First-principles data

## Mg3NiO4 (Cmmm, orthorhombic)
rigid-ion Morse (force field) results
elastic Debye temperature: 770.6 K

## hcp nickel (P6_3/mmc, hexagonal)
CHGNet 0.3.0 (machine-learned potential) results
elastic Debye temperature: 448.4 K
measured: Ni (fcc, Fm-3m): Debye temperature = 375 K (mean value)

## Mn5Ga2Pb (I-4m2, tetragonal)
PET-OMat-S (machine-learned potential) results
remark: not the ground state
elastic Debye temperature: 327.2 K

## Cr3Pt4Cu (P4/mmm, tetragonal)
DFT-PBEsol results
remark: not the ground state
elastic Debye temperature: 427.2 K

## LaWO4 (Cmmm)
DFT-PBEsol results
elastic Debye temperature: 357.0 K

## CsIF (I4/mmm, tetragonal)
DFT-PBEsol results
elastic Debye temperature: 126.5 K

## TiNiAl (P6_3/mmc, hexagonal), fixed TiPdAl cell
DFT-PBEsol results
elastic Debye temperature: 367.4 K

## Cs2MgGeS4 (I-42m)
BLYP+D3 results
elastic Debye temperature: 167.4 K

## ZnAlPSe (R3m, rhombohedral)
WC results
elastic Debye temperature: 369.4 K

## GdO2 (C2/m)
DFT-HSE06 results
elastic Debye temperature: 358.6 K

## GaCu2Ag (P4/mmm, tetragonal), fixed AuCu2Ag cell
HSE12s results
elastic Debye temperature: 213.7 K

## Ti3SiB (Cmcm)
DFT-PBEsol results
elastic Debye temperature: 464.9 K

## NiSe (nickel selenide) (Cmcm, orthorhombic)
DFT-r2SCAN results
elastic Debye temperature: 238.7 K

## BaTiP2 (R-3m, rhombohedral)
DFT-PBEsol results
elastic Debye temperature: 346.5 K

## Sr2GeO2S2 (C2/m), on the lattice of Sr2SnO2S2
DFT-r2SCAN results
elastic Debye temperature: 296.8 K

## FePTe (P2_1/c, monoclinic)
DFT-r2SCAN results
elastic Debye temperature: 509.8 K

## MoCr2InB4 (Pmmm, orthorhombic)
DFT-PBEsol results
elastic Debye temperature: 587.5 K

## AuRhS2 (P2/c, monoclinic)
optB88-vdW results
elastic Debye temperature: 254.3 K

## Cd3MgSe4 (R3m, rhombohedral)
DFT-HSE06 results
elastic Debye temperature: 201.5 K

## BaPb (P-1, triclinic)
DFT-r2SCAN results
elastic Debye temperature: 142.6 K

## V3Pb (Cmcm)
DFT-r2SCAN results
elastic Debye temperature: 328.6 K

## Mg2VTaN4 (P2/m, monoclinic)
SevenNet-0 (machine-learned potential) results
elastic Debye temperature: 474.2 K

## BaSrPb2Se4 (P2/m, monoclinic)
SOGGA results
elastic Debye temperature: 210.6 K

## IrBi2 (C2/m, monoclinic)
DFT-r2SCAN results
elastic Debye temperature: 125.0 K

## V2Co3 (Cmcm, orthorhombic)
DFT-PBEsol results
elastic Debye temperature: 393.7 K

## ZrSi2 (zirconium disilicide) (Cmcm, orthorhombic)
DFT-PBEsol results
elastic Debye temperature: 588.6 K
measured: Debye temperature = 678 K

## SrLa2Te2F4 (I4/mmm)
DFT-PBEsol results
elastic Debye temperature: 307.3 K

## B2 plutonium monotelluride
DFT-r2SCAN results
elastic Debye temperature: 185.8 K

## MgCdHg2Te4 (I-42m, tetragonal)
DFT-r2SCAN results
elastic Debye temperature: 152.2 K

## CsK2I3 (P-3m1)
AM05 results
elastic Debye temperature: 109.4 K

## PdAu5Cu4 (Cmmm, orthorhombic)
DFT-PBEsol results
elastic Debye temperature: 236.4 K

## CsKGe2As2 (P3m1, trigonal)
DFT-r2SCAN results
elastic Debye temperature: 237.4 K